DFT results

PBE gives an atomically thin sheet of La2SSe2 an average nearest-neighbor distance ⟨dNN⟩ of 2.936 Å, a vertical distance between the top and bottom atoms of 6.346 Å, a lattice constant a of 4.416 Å and a mean distance between the lanthanum site and the 6 closest atoms of 3.010 Å. PBEsol predicts that LaLuO3 [P3m1, No. 156] (under biaxial strain of +1.6% in the (0001) plane, other dimensions fixed) has an average nearest-neighbor distance ⟨dNN⟩ of 2.267 Å, a shortest bond length from O to its first coordination sphere of 2.110 Å and a longest O bond length in the first coordination shell of 3.087 Å. PBEsol predicts that IrPt3Ni4Si8 [Pm] (+1.6% uniaxial strain along [100], other dimensions held) has an average nearest-neighbor distance ⟨dNN⟩ of 2.336 Å, a shortest bond length from Si to its first coordination sphere of 2.254 Å and a longest Si bond length in the first coordination shell of 2.879 Å. PBEsol gives HgMnSSe [R3m] (on the lattice of CdMnSSe) an average nearest-neighbor distance ⟨dNN⟩ of 2.584 Å and a mean distance between the mercury site and the 6 closest atoms of 2.873 Å. PBE predicts that AlCu [Pm-3m, No. 221] (fixed CuIn cell) has an average nearest-neighbor distance ⟨dNN⟩ of 2.844 Å and a mean distance between the aluminum site and the 8 closest atoms of 2.844 Å. r²SCAN predicts that AsSe3Tl3 [R3m, No. 160] (fixed Tl3AsS3 cell) has an average nearest-neighbor distance ⟨dNN⟩ of 2.709 Å and an average distance from the Se site to the atoms in its nearest-neighbour shell of 2.391 Å. PBE+D3(BJ) predicts that NbWS3Te [P3m1] (-3% biaxial strain in the (0001) plane, other dimensions held) has an average nearest-neighbor distance ⟨dNN⟩ of 2.488 Å, a shortest bond length from Te to its first coordination sphere of 2.884 Å and a longest Te bond length in the first coordination shell of 2.884 Å. PBEsol predicts that a sheet of Ti2Sn2S7Se (+3.2% uniaxial strain along a shortest lattice vector, other dimensions held) has an average nearest-neighbor distance ⟨dNN⟩ of 2.467 Å, a vertical distance between the top and bottom atoms of 2.999 Å, a shortest bond length from Ti to its first coordination sphere of 2.369 Å and a longest Ti bond length in the first coordination shell of 2.641 Å. LDA gives ordered Ge1.5Si1.5N4 [C2, No. 5] (+3% [010]/[001] shear strain) an average nearest-neighbor distance ⟨dNN⟩ of 1.749 Å, a shortest bond length from N to its first coordination sphere of 1.714 Å and a longest N bond length in the first coordination shell of 1.856 Å. PBEsol gives ordered Ga0.75Al0.25P [Amm2, No. 38] (under biaxial strain of +1.5% in the (001) plane, other dimensions fixed) an average nearest-neighbor distance ⟨dNN⟩ of 2.380 Å, a shortest bond length from Al to its first coordination sphere of 2.381 Å and a longest Al bond length in the first coordination shell of 2.384 Å. PBE gives CoNi2Si6 [P-3m1, No. 164] (under biaxial strain of +1% in the (0001) plane, other dimensions fixed) an average nearest-neighbor distance ⟨dNN⟩ of 2.329 Å, a shortest bond length from Si to its first coordination sphere of 2.292 Å and a longest Si bond length in the first coordination shell of 2.725 Å. PBE predicts that O4TiV [Cmmm, No. 65] (ε = -3% along [010], all other strain components zero) has an average nearest-neighbor distance ⟨dNN⟩ of 1.928 Å, a shortest bond length from Ti to its first coordination sphere of 1.950 Å and a longest Ti bond length in the first coordination shell of 1.956 Å. PBE predicts that Cu2InAlS4 [I-4] (+2% biaxial strain in the (001) plane, other dimensions held) has an average nearest-neighbor distance ⟨dNN⟩ of 2.354 Å, a shortest bond length from Cu to its first coordination sphere of 2.358 Å and a longest Cu bond length in the first coordination shell of 2.382 Å. PBEsol gives AlCrN2Ti4 [P-6m2, No. 187] (ε = +1% along [0001], all other strain components zero) an average nearest-neighbor distance ⟨dNN⟩ of 2.242 Å, a shortest bond length from Cr to its first coordination sphere of 2.735 Å and a longest Cr bond length in the first coordination shell of 2.934 Å. PBE+D3(BJ) gives ordered W0.5Mo0.5S2 [P-3m1, No. 164] (under biaxial strain of +1% in the (0001) plane, other dimensions fixed) an average nearest-neighbor distance ⟨dNN⟩ of 2.411 Å, a shortest bond length from W to its first coordination sphere of 2.414 Å and a longest W bond length in the first coordination shell of 2.414 Å. PBEsol gives CdSiTi2 [Pmmm, No. 47] (+3.6% [010]/[100] shear strain) an average nearest-neighbor distance ⟨dNN⟩ of 2.703 Å, a shortest bond length from Cd to its first coordination sphere of 2.841 Å and a longest Cd bond length in the first coordination shell of 2.929 Å. PBEsol gives MgCdSn2O6 [Pmn21] (+1.5% biaxial strain in the (001) plane, other dimensions held) an average nearest-neighbor distance ⟨dNN⟩ of 2.103 Å, a shortest bond length from O to its first coordination sphere of 2.065 Å and a longest O bond length in the first coordination shell of 2.453 Å. PBEsol predicts that Ge4Ni3Pd [Pm, No. 6] (ε = -2.25% along [001], all other strain components zero) has an average nearest-neighbor distance ⟨dNN⟩ of 2.352 Å, a shortest bond length from Pd to its first coordination sphere of 2.410 Å and a longest Pd bond length in the first coordination shell of 2.826 Å. PBE gives Cs4InNbBr12 [R-3m] (+1.6% uniaxial strain along [11-20], other dimensions held) an average nearest-neighbor distance ⟨dNN⟩ of 2.864 Å, a shortest bond length from Br to its first coordination sphere of 2.546 Å and a longest Br bond length in the first coordination shell of 2.737 Å. PBEsol predicts that NbSi [Cmmm, No. 65] (fixed ZrSi cell) has an average nearest-neighbor distance ⟨dNN⟩ of 2.735 Å and a mean distance between the niobium site and the 12 closest atoms of 2.932 Å. PBE+D3(BJ) gives ordered SnS0.25Se1.75 [P3m1, No. 156] (fixed Mo4SSe7 cell) an average nearest-neighbor distance ⟨dNN⟩ of 2.737 Å and a mean distance between the tin site and the 6 closest atoms of 2.829 Å. PBE gives ordered GaP0.5Sb0.5 [R3m, No. 160] (under biaxial strain of -3.6% in the (11-20) plane, other dimensions fixed) an average nearest-neighbor distance ⟨dNN⟩ of 2.419 Å, a shortest bond length from Ga to its first coordination sphere of 2.318 Å and a longest Ga bond length in the first coordination shell of 2.606 Å. PBEsol predicts that AlCo6InN2 [P4/mmm, No. 123] (fixed ScCo6InN2 cell) has an average nearest-neighbor distance ⟨dNN⟩ of 2.043 Å and a mean distance between the aluminum site and the 12 closest atoms of 2.623 Å. LDA predicts that Ba2O6SnTa [P4/mmm, No. 123] (fixed Pb2TaSnO6 cell) (remark: doubtful) has an average nearest-neighbor distance ⟨dNN⟩ of 2.153 Å.